Calculated properties

At the optB88-vdW//rev-vdW-DF2 level, Mo(c-CCHCHCHCHCH)* → Mo* + c-CCHCHCHCHCH* on Mo(111) (remark: the same calculation in rev-vdW-DF2 missed its lab check; no saddle was found on the path) shows an energy of the proposed path's top above the adsorbed reactant of 1.16 eV.